Calculated properties

rev-vdW-DF2 predicts that BH2OC(CH3)(CHC(CH3)(O)) on Mo(111) has a nearest surface Mo distance from adsorbate B of 2.36 Å, a nearest surface Mo distance from adsorbate H of 1.86 Å, a nearest surface Mo distance from adsorbate O of 2.01 Å, a nearest surface Mo distance from adsorbate C of 2.29 Å, a maximum B-H bond length within the adsorbate of 1.44 Å and an intra-adsorbate B–O bond length of 1.48 Å.